First-principles data

bcc elemental potassium was studied in LDA, where its longitudinal sound speed equals 2.53 km s⁻¹, its transverse speed of sound equals 1.20 km s⁻¹ and its Debye temperature θ_D equals 93.5 K. In the lab, it shows a longitudinal speed of sound of 2600 m/s, a transverse speed of sound of 1230 m/s (at 12 MHz) and a Debye temperature of 91 K (calorimetric, limit T to 0 K).
K4Si23 (space group Pm-3n) was studied in SCAN, where its longitudinal sound speed equals 8.12 km s⁻¹, its transverse speed of sound equals 4.93 km s⁻¹ and its Debye temperature θ_D equals 597 K. Experimentally, it has a Debye temperature of 577 K (type-I clathrate).
Within rVV10, layered VLiO2 is found to have a longitudinal sound speed of 7.45 km s⁻¹, a transverse speed of sound of 4.32 km s⁻¹ and a Debye temperature θ_D of 682 K.
spinel iron thiochromite was studied in MS2, where its longitudinal sound speed equals 6.08 km s⁻¹, its transverse speed of sound equals 3.19 km s⁻¹ and its Debye temperature θ_D equals 406 K. Measurements on FeCr2S4 (Fd-3m) find a Debye temperature of 250 K (cubic spinel, Moessbauer Debye temperature, Moessbauer spectroscopy).
ZnWO4 (space group P2/c) was studied in r²SCAN, where its longitudinal sound speed equals 5.48 km s⁻¹, its transverse speed of sound equals 2.67 km s⁻¹ and its Debye temperature θ_D equals 398 K.
pyrite FeS2 (space group Pa-3) was studied in BEEF-vdW, where its longitudinal sound speed equals 7.94 km s⁻¹, its transverse speed of sound equals 5.09 km s⁻¹ and its Debye temperature θ_D equals 697 K. Measurements on it find a longitudinal speed of sound of 8000 m/s, or 8 km/s (pyrite, average for the mineral), a transverse speed of sound of 5030 m/s (pyrite) and a Debye temperature of 630 K (calorimetric, Debye fit near T/theta = 0.3).
L10 FePt (space group P4/mmm) was studied in LDA, where its longitudinal sound speed equals 5.03 km s⁻¹, its transverse speed of sound equals 2.74 km s⁻¹ and its Debye temperature θ_D equals 385 K. In experiments on FePt (L1_0, P4/mmm), the Debye temperature is 340 K (correlated Debye model).
Within r2SCAN+D4, FeSi-type GaPd is found to have a longitudinal sound speed of 4.83 km s⁻¹, a transverse speed of sound of 2.42 km s⁻¹ and a Debye temperature θ_D of 331 K.